[PBEsol] Cu1 La3 O6 (110) surface [P2/m], film 12.6 angstroms in thickness: IP = 5.2 eV
[r2SCAN+D3(BJ)-ATM] delafossite CuAlO2 [R-3m], Pd substituting for Al, 1 in 13: substitutional energy = 8.0 eV
[PBEsol] Ba4 Br4 Ge1 [C2/m]: computed smallest direct gap = 0.310 eV
[PBEsol] Au1 Cu2 Zn1 [I4̄m2]: N(E) within ~0.2 eV of EF = 0.294 states/eV per atom, avg. Fermi velocity vF = 10.98 10⁵ m/s, Hill shear modulus = 39.47 GPa, Young's modulus (Voigt–Reuss–Hill average) = 109.2 GPa, C11 = 180.4 GPa, C12 = 146.1 GPa